formula & case & functional & remark & result \\
\hline
OH-terminated amorphous SiO2 (4.1 OH nm⁻²) & reaction [C8H17O3P]H* + MoO2Cl2 → [C8H17O3P]MoO2Cl* + HCl at a full inhibitor layer of octylphosphonic acid (bound by OctPO3H2 + OH* → PC8H18O3* + H2O; 4.1 per nm²), surface cell area 1.45 nm² & HSE06-D3(BJ)//r²SCAN+rVV10 & not checked against measurements; an unconfirmed saddle; one patch of a glass that a learned potential made; the slab has a lower form & E_TS − E(separated reactants) 0.34 eV; activation energy E_a referenced to the adsorbed state 0.93 eV \\
bare tungsten(110) & reaction MoO2Br2 → MoO2Br* + Br* at a full inhibitor layer of bis(dimethylamino)dimethylsilane (bound by SiMe2(NMe2)2 → SiC4H12N* + C2H6N*; 1.3 per nm²), surface cell area 1.48 nm² & rev-vdW-DF2//r²SCAN+rVV10 & not checked against measurements; a lower path may exist; from a constrained structure, not a true saddle; the inhibitors move aside, over an unknown barrier; the top may be a constrained point on the way into the layer & E_TS − E(separated reactants) -0.39 eV; ΔE_TS, inhibited minus uninhibited surface, each at its best site 4.64 eV \\
OH-terminated amorphous HfO2 (6.7 OH nm⁻²) & reaction O-H* + Hf(NMe2)4 → O-Hf(NMe2)3* + HNMe2 (Hf(NMe2)4 = tetrakis(dimethylamido)hafnium) at a full inhibitor layer of HCOOH (bound by HCOOH + OH* → CHO2* + H2O; 6.7 per nm²), less one molecule per cell,, surface cell area 1.19 nm² & optB88-vdW//r²SCAN+rVV10 & not checked against measurements; a lower path may exist; an unconfirmed saddle; one patch of a glass that a learned potential made; other bonds change too; the inhibitors move aside, over an unknown barrier & E_TS − E(separated reactants) -1.12 eV; activation energy E_a referenced to the adsorbed state 0.29 eV \\
clean TiN(100) surface & reaction [C3H7O]* + MoO2Cl2 → Cl* + [C3H7O]MoO2Cl at a full inhibitor layer of isopropanol (bound by iPrOH → C3H7O* + ½ H2; 5.0 per nm²), surface cell area 1.78 nm² & optB88-vdW//r²SCAN+rVV10 & not checked against measurements; from a constrained structure, not a true saddle; the products lie above the transition state; the top may be a constrained point on the way into the layer & E_TS − E(separated reactants) 0.15 eV \\
bare ruthenium(0001) & reaction [C3H4F3S]* + HfCl4 → Cl* + [C3H4F3S]HfCl3 at a full inhibitor layer of CF3C2H4SH (bound by CF3C2H4SH → C3H4SF3* + ½ H2; 5.7 per nm²), surface cell area 1.57 nm² & r²SCAN+rVV10 & not checked against measurements; an inhibitor lifts off the surface, over an unknown barrier; from a constrained structure, not a true saddle; includes a rearrangement of the surface; the top may be a constrained point on the way into the layer & E_TS − E(separated reactants) 1.92 eV \\
bare copper(111) & reaction Ru(PhEt)(Et-chd) → Ru(Et-chd)* + PhEt* (Ru(PhEt)(Et-chd) = (1-ethyl-1,4-cyclohexadiene)(ethylbenzene)ruthenium) at a full inhibitor layer of butanethiol (bound by BuSH → C4H9S* + ½ H2; 6.1 per nm²), surface cell area 1.48 nm² & rev-vdW-DF2//r²SCAN+rVV10 & not checked against measurements; a surface atom is drawn up, over an unknown barrier; its electronic state is in doubt; the top may be a constrained point on the way into the layer & E_TS − E(separated reactants) 3.16 eV; ΔE_TS, inhibited minus uninhibited surface, each at its best site 3.19 eV \\
Al2O3 (amorphous, bare surface) & reaction Ru(tmm)(CO)3 → Ru(tmm)(CO)2* + CO (Ru(tmm)(CO)3 = tricarbonyl(trimethylenemethane)ruthenium) at a full inhibitor layer of aniline (bound by aniline → C6H6N* + H*; 2.7 per nm²), less one molecule per cell,, surface cell area 1.11 nm² & r²SCAN+rVV10 & not checked against measurements; an unconfirmed saddle; one patch of a glass that a learned potential made & E_TS − E(separated reactants) 1.09 eV; activation energy E_a referenced to the adsorbed state 2.07 eV; ΔE_TS, inhibited minus uninhibited surface, each at its best site 1.07 eV \\
bare platinum(111) & reaction MoO2Cl2 → MoO2Cl* + Cl* at a full inhibitor layer of pyridine (bound by pyridine → C5H4N* + ½ H2; 4.2 per nm²), less one molecule per cell,, surface cell area 1.67 nm² & r²SCAN+rVV10 & not checked against measurements & E_TS − E(separated reactants) -1.64 eV; activation energy E_a referenced to the adsorbed state 0.04 eV; ΔE_TS, inhibited minus uninhibited surface, each at its best site -0.05 eV; ΔE, separated reactants → adsorbed products -1.85 eV \\